Simulation summary

Sc5Rh2Al4 (space group Pbam), (010) surface; r2SCAN meta-GGA; specific surface energy: 1.61 J/m2